Simulation summary

compound, space group, method, complexity factor of the holes in HSE06, "hole mass in HSE06, in the lightest direction [mₑ]", "hole mass in HSE06, in the heaviest direction [mₑ]", "least vertical distance from the holes' band to the next, near its edge, in HSE06 [eV]", assured complexity factor of the holes in HSE06, assured density-of-states mass of the holes in HSE06 [mₑ]
tetragonal CdBeS₂, "I4̄2d, no. 122", hybrid DFT (HSE06), 1.1, 0.76, 0.90, 0.06, 1.1, 0.90
orthorhombic TlIn₂GaTe₄, "I222, no. 23", hybrid DFT (HSE06), 1.6, 0.31, 2.32, 0.77, 1.6, 0.59